Simulation summary

We ran r²SCAN+rVV10 on the ligand transfer F* + SiCl2(CH3)2 → Cl* + SiFCl(CH3)2, which hands Cl to a top Sc atom (originally bonded to 5 F) on ScF<sub>3</sub>(100) at its fivefold site (surface area of 1.62 nm² per cell) and found that its new Cl–Sc bond length in the product is 2.66 Å.